Simulation summary

In2Sb2SeTe5 (space group No. 8)
functional: rVV10
remark: doubtful: the average over energy may be far from the value at the Fermi level itself, and can even change the other way
density of states within about 0.4 eV of the Fermi energy: 0.276 states/eV per atom

Sc4PdAg3 (space group P4/mmm), neutral Sc vacancy (8-fold site), 32-atom cell
functional: GGA-PBEsol
density of states within about 0.4 eV of the Fermi energy: 0.925 states/eV per atom

MoNb5 (space group No. 123), manganese at the niobium position (site 1 of 3), substitution level 1/20
functional: OFR2
density of states within about 0.4 eV of the Fermi energy: 1.125 states/eV per atom

ordered Ba2.5Sr2.5Mg (space group No. 12), neutral missing strontium atom (12-fold site), calculated in a cell of 36 atoms
functional: HSE12
density of states within about 0.4 eV of the Fermi energy: 1.064 states/eV per atom

TiMo3Se2Te6 (space group P3m1), neutral Te vacancy (site 3 of 6), 36-atom cell
functional: rVV10
density of states within about 0.4 eV of the Fermi energy: 0.436 states/eV per atom

ZnCoBa2N (space group No. 123), iron at the zinc position, substitution level 1/6
functional: r2SCAN+rVV10
remark: doubtful
density of states within about 0.4 eV of the Fermi energy: 0.592 states/eV per atom
degree of spin polarisation around E_F: -14.67 %
total magnetic moment per cell: 4.171 μ_B
maximum site-projected spin moment: 2.961 μ_B

Pt3TiCa2Si4 (space group No. 115)
functional: GGA-PBEsol
density of states within about 0.4 eV of the Fermi energy: 0.484 states/eV per atom

AlZn2Ca5 (space group No. 69), neutral antisite aluminum on the zinc sublattice, calculated in a cell of 32 atoms
functional: GGA-PBEsol
density of states within about 0.4 eV of the Fermi energy: 0.888 states/eV per atom

PbO2 (space group No. 62)
functional: HSE12s
density of states within about 0.4 eV of the Fermi energy: 0.023 states/eV per atom

ZnCa2NAs (space group No. 123), tin at the arsenic position, substitution level 1/6
functional: WC
density of states within about 0.4 eV of the Fermi energy: 0.130 states/eV per atom

AlYGe (space group No. 139)
functional: optB88-vdW
density of states within about 0.4 eV of the Fermi energy: 0.427 states/eV per atom

La4RhIn (space group C2/c), Al substituting for In, 1 in 4
functional: r²SCAN
density of states within about 0.4 eV of the Fermi energy: 0.953 states/eV per atom

Ga6N3As2Sb (space group Cm)
functional: r²SCAN
density of states within about 0.4 eV of the Fermi energy: 0.095 states/eV per atom

CoCrB (space group No. 69)
functional: BEEF-vdW
density of states within about 0.4 eV of the Fermi energy: 0.924 states/eV per atom
degree of spin polarisation around E_F: -7.41 %
maximum site-projected spin moment: 0.747 μ_B

ordered Zr0.25Ti0.75Au (space group No. 99)
functional: HSE06
density of states within about 0.4 eV of the Fermi energy: 0.401 states/eV per atom

InHf2N (space group No. 194), neutral antisite hafnium on the indium sublattice, calculated in a cell of 32 atoms
functional: GGA-PBEsol
density of states within about 0.4 eV of the Fermi energy: 0.434 states/eV per atom